DFT results

| Crystal | Space group | System | Functional | Result |
|---|---|---|---|---|
| RbBeBr₃ (rubidium beryllium bromide) | No. 12 | - | r2SCAN+rVV10 | shear modulus 8 GPa; Young's modulus 21 GPa |
| CuV₂Te₄ (copper vanadium telluride) | No. 6 | (111) surface plane | r2SCAN+rVV10 | surface energy 0.5 J/m² |